Crystal, Space group, System, Method, Remark, Result
GaAs (gallium arsenide), -, "substitutional Au on the Ga site (AuGa), q = -2, defect density 1×10²⁰ cm⁻³, RTA at 300 K, without phonon-carrier scattering", HSE06 (partly with r2SCAN force constants) + T-matrix and Boltzmann transport, "the same calculation in r2SCAN missed its lab check on dopants that give free carriers; the defect's scattering is probably a little low; from a small supercell, whose images affect the defect strongly", frequency below which phonons contribute 50% of κ_L 2.1 THz; Λ_ph at 50% cumulative κ_ph 96 nm
Cl/Ge(100)-(2×1) with Cl-Ge-Ge-Cl dimers, -, "etch step (*Ge)2(*GeCl)GeCl + H2O(g) → (*Ge)2(*GeCl)Ge(OH) + HCl(g) (H2O replacing Cl), 1.28 nm² slab model", RPBE//r2SCAN+rVV10, not checked against measurements, "adsorption energy ΔE_ads of the unreacted species (more negative = more strongly bound) 0.06 eV; E_rxn (non-interacting products minus non-interacting reactants) 0.48 eV; reaction energy ΔE_r (free reactants to adsorbed products, desorption excluded) 0.98 eV; desorption energy of the gas-phase product -0.50 eV"
pristine Cu(111), -, "HfCl4 adsorbed on a full inhibitor layer of butylphosphonic acid (bound by BuPO3H2 → PC4H10O3* + ½ H2; 5.4 per nm²), less one molecule per cell,, surface cell area 1.48 nm², p = 10 Pa", transition-state theory on r2SCAN+rVV10, "not checked against measurements; the adsorbed precursor has a lower state, perhaps behind a barrier; the reference layer relaxed to a lower form; with estimated vibrations", "log10 of the fractional coverage of physisorbed or chemisorbed intact molecules in equilibrium with the gas at 250 °C, not counting reactions -10.4"
bare W(110) surface, -, "Si atom (bonded to O and 3 C) of intact adsorbed SiMe3(OMe), adsorbate coverage of 0.88 per nm²", r2SCAN ΔSCF on r2SCAN+rVV10 geometries, not checked against measurements, "initial-state part of the Si 2p3/2 shift (relative to Si bonded to O and 3 C in gaseous SiMe3(OMe), after adding the adsorbate-free surface's work function) 2.00 eV"
Cu2O(100) with 5.6 bridging OH per nm² (a model of copper's native oxide), -, "tricarbonyl(trimethylenemethane)ruthenium adsorbed on a full inhibitor layer of acetic acid (bound by AcOH + OH* → C2H3O2* + H2O; 5.6 per nm²), 1.43 nm² cell", r2SCAN+rVV10, not checked against measurements, "adsorption energy for molecular (undissociated) adsorption, negative if favorable -0.47 eV"
alpha-quartz GeO2, P3121, "N on O's site, charge 0, spin 1/2, about C1 symmetry, nucleus: N with 2 Ge at 1.82 to 1.83 Å, part of the defect and with the most spin", r2SCAN on HSE06 geometries, "the sign means little, as η is near 1", ¹⁴N quadrupole coupling constant e²qQ/h 4.30 MHz
L12 Al3Lu, "Pm-3m, no. 221", "monocrystalline with (111) top facet, current flow along [10-1], zero surface specularity", r2SCAN + a Boltzmann size-effect model, not checked against measurements; its bulk resistivity comes from a calculation that missed its lab check, thin-film resistivity at 295 K and 5 nm thickness 15.4 uOhm cm; thin-film resistivity at 295 K and 10 nm thickness 11.6 uOhm cm; thin-film resistivity at 295 K and 20 nm thickness 9.32 uOhm cm
reaction NH3* + I* → NH2* + HI* on the N/Ti-terminated TiN(100) surface, -, -, r2SCAN+rVV10//rev-vdW-DF2, not checked against measurements, ΔE_rxn (species adsorbed separately) 2.17 eV